Simulation summary

| compound | case | theory | remark | atoms-in-molecules (AIM) charge on Mo in the ground state [e] | atoms-in-molecules (AIM) charge on Mo with the core vacancy present and its charge counted [e] |
|---|---|---|---|---|---|
| bare Mo(110) | surface Mo atom (bonded to 10 Mo, and to N of the adsorbate; 0.1 Å above the adsorbate-free surface's top heavy atom) beside intact adsorbed SiMe3(NMe2), coverage 0.89 per nm² | r²SCAN on r²SCAN+rVV10 geometries | at best metastable, as a reacted form is lower | 0.16 | -0.27 |